Simulation summary

formula; symmetry; system; method; remark; result
Nb₃Pd₂; I4/mmm; -; SevenNet-l3i5 (machine-learned potential); -; average volume per atom 16.9 Å³/atom
Pd₆Ag₂B(111) surface; Fm3̄m; 4.6 Å thick film; PET-OMat-S (machine-learned potential); -; surface energy per unit area 1.13 J/m^2
Hf3Ir3Co3Al2In; Imm2; -; GGA-PBEsol; -; compression modulus 201 GPa
AlGa₃Te₂SSe; Cm; -; rev-vdW-DF2; -; "average distance between Te and its 3 nearest neighbours 2.655 Å; average distance between S and its 3 nearest neighbours 2.410 Å"
Ga₃B₄P₇; I4̄m2; substitutional aluminum impurity at the boron site (site 1 of 2), Al doping level: 25%; HSE; -; "theoretical maximum gap around the Fermi energy 1.022 eV; theoretical HOMO-LUMO gap 1.022 eV"
Ti₃Pt₂NiSi₃; P3m1; -; r²SCAN; -; "theoretical maximum gap around the Fermi energy 1.016 eV; theoretical HOMO-LUMO gap 1.016 eV"
Ti₃VCN₃(112̄0) surface; R3m; 5.9 Å thick film; GGA-PBEsol; -; surface energy per unit area 3.07 J/m^2
Ba2LiCuAs2; Amm2; -; r²SCAN; -; formation energy -0.95 eV per atom
GdPdSb; P63mc; -; r²SCAN; -; magnetic moment 2.34 Bohr magnetons per atom
CaRhNiSi2; I-4m2; (100) surface, 5.9 Å film; MACE-MPA-0 (machine-learned potential); -; surface energy per unit area 1.27 J/m^2
HfNbCS; P6̄m2; -; PET-OMat-S (machine-learned potential); -; formation energy -1.10 eV per atom
Cd4HgS4Se; R3m; (11-20) surface, 8.3 Å film; GGA-PBEsol; -; IP 5.82 eV
MoRh2Zn; P4/mmm; (110) surface, 7.9 Å film; r2SCAN+rVV10; -; near-Fermi-level density of states (DOS, window half-width ≈ 0.2 eV) 0.718 states/eV per atom
MgNiSi(110) surface; Pnma; 10.1 Å thick film; GGA-PBEsol; -; work function Φ 4.26 eV
Hf6PtSe2; P31m; S substituting for Se, 1 in 12; r²SCAN; -; "lattice parameter a 7.445 Å; c 3.634 Å; average of the 9 shortest interatomic distances from the doping site 2.805 Å; per-atom volume change ΔV/V0 -0.426 %"
Cs₂RbAsF₆(110) surface; Fm3̄m; 13.3 Å thick film; r2SCAN+rVV10; -; surface energy per unit area 0.23 J/m^2
Ti3Nb13; Amm2; Ta substituting for Nb (site 3 of 7), 1 in 26; r²SCAN; -; near-Fermi-level density of states (DOS, window half-width ≈ 0.4 eV) 1.435 states/eV per atom
V₅Cr; Cmmm; -; GGA-PBEsol; -; lowest optical phonon frequency at Γ (imaginary shown as negative) 168.0 1/cm
Zr₄SnC₂Se; P6̄m2; -; PET-MAD-S 1.6 (machine-learned potential); -; "Hill shear modulus 88.56 GPa; Young's modulus (Voigt–Reuss–Hill average) 215.4 GPa; C11 235.3 GPa; C12 60.31 GPa; C13 75.11 GPa; C33 247.1 GPa"
CaPtZnAl2; I4mm; neutral O interstitial, 25-atom cell, from the pure elements; HSE; doubtful: it includes the strain energy of another functional's geometry; defect formation enthalpy ΔHf -3.38 eV
Pb6STe4Se; Cm; -; HSE; -; ΔE_mix vs. C2/m Pb₆STe₅ and C2/m Pb₆SSe₅ 3.729 meV per atom
Rb₅AgSb₂; R3̄m; -; DFT-LDA; -; "theoretical maximum gap around the Fermi energy 0.440 eV; theoretical HOMO-LUMO gap 0.440 eV"
CsScMnBr₆(112̄0) surface; P312; 6.8 Å thick film; HSE; -; IP 7.55 eV
CsRbCaCl4; I4mm; -; GGA-PBEsol; -; average volume per atom 33.5 Å³/atom